the Ti2PdCu2Zn2(10-11) surface (space group R-3m) (film thickness 10.8 Å) was studied in HISS, where its average DOS within approximately ±0.2 eV of the Fermi level equals 0.311 states/eV per atom, its spin polarization near E_F equals -13.44 % and its max. atomic spin moment m_s equals 1.477 μ_B.

Within TM, the (110) surface of ZrTa2Nb3 (space group P4/mmm) (9.3 Å film) is found to have an average DOS within approximately ±0.2 eV of the Fermi level of 1.408 states/eV per atom.

The (001) surface of MgAg8Sn2 (space group C2/m) (12.7 Å film) was studied in HSEsol, where its average DOS within approximately ±0.2 eV of the Fermi level equals 0.295 states/eV per atom.

HfPd2Au (space group P4/mmm) was studied in DFT (PBEsol), where its average DOS within approximately ±0.2 eV of the Fermi level equals 0.325 states/eV per atom, its avg. Fermi velocity v_F equals 6.054 10⁵ m/s, its Hill-averaged shear modulus G_H equals 60.30 GPa, its modulus of elasticity (Hill average) equals 163.0 GPa, its C11 equals 220.5 GPa and its C12 equals 188.0 GPa.

Within HSE03, ordered ZrIn0.5Al0.5 (space group Pmmm) is found to have an average DOS within approximately ±0.2 eV of the Fermi level of 0.527 states/eV per atom and an avg. Fermi velocity v_F of 5.547 10⁵ m/s.

the Ti6Ni7(10-11) surface (space group R-3m) (film thickness 12.1 Å) was studied in DFT (PBEsol), where its average DOS within approximately ±0.2 eV of the Fermi level equals 1.317 states/eV per atom.

The (11-20) surface of Ti4ZnGeC2 (space group P-6m2) (4.6 Å film) was studied in HSE06 hybrid DFT, where its average DOS within approximately ±0.2 eV of the Fermi level equals 0.357 states/eV per atom.

the Sr2Pd2Bi3(100) surface (space group C2/m) (film thickness 10.6 Å) was studied in DFT (PBEsol), where its average DOS within approximately ±0.2 eV of the Fermi level equals 0.319 states/eV per atom.